Within ωB97M-V//ωB97X-D3(BJ), the dissociative attachment process e + CClBr2I → I + CClBr2⁻ in the gas phase (remark: not checked against measurements) is found to have a thermochemical threshold energy at 0 K of -0.61 eV.

Within rev-vdW-DF2, the elementary step AlH3Cl* + * → AlH2Cl* + H* on Ru(0001) (remark: this method missed its lab check) is found to have an activation barrier from the adsorbed reactant of 0.08 eV.